[hybrid DFT (HSE06)] Ga₂Si₂S₅O (space group Cm, monoclinic): d_avg (Ga site to first-shell neighbours) = 2.109 Å